Simulation summary

Compound	Space group	System	Functional	Remark	Result
H2AsPZrO6	P3	-	optPBE-vdW	-	highest zone-centre vibration of the computed cell 2474 cm⁻¹
tetragonal Fe3Ni2	I4/mmm, No. 139	-	EAM (force field)	-	highest zone-centre vibration of the computed cell 295.7 cm⁻¹
tetragonal Li6SbAs	P4/mmm, No. 123	-	DFT-PBEsol	-	highest zone-centre vibration of the computed cell 444.8 cm⁻¹; energy of mixing from Li3Sb and Li3As in the Fm-3m structure 10.53 meV/atom
monoclinic Sr2GaSi	C2, No. 5	-	MACE-MPA-0 (machine-learned potential)	-	highest zone-centre vibration of the computed cell 217.2 cm⁻¹
tetragonal Na2MnSnS4	I-4, No. 82	+3% biaxial strain in the (001) plane, other dimensions held	DFT-PBEsol	doubtful: it relaxed to a cell whose proportions differ from the given one's by over 8%	highest zone-centre vibration of the computed cell 332.6 cm⁻¹; largest spin moment on one atom 4.097 μB; energy relative to the unstrained cell 11.14 meV/atom; mean in-plane stress, positive in tension 2.237 GPa
Rb2PdCdHgCl8	Cm	-	DFT-PBEsol	-	highest zone-centre vibration of the computed cell 341.5 cm⁻¹
orthorhombic Cd2ZnSeS2	Cmc21, No. 36	-	hybrid DFT (HSE06)	-	highest zone-centre vibration of the computed cell 301.8 cm⁻¹
triclinic Mn3HgTe4	P1, No. 1	+1.5% uniaxial strain along [010]	DFT-PBEsol	-	highest zone-centre vibration of the computed cell 204.8 cm⁻¹; largest spin moment on one atom 4.191 μB; energy relative to the unstrained cell 0.951 meV/atom; uniaxial stress, positive in tension 0.685 GPa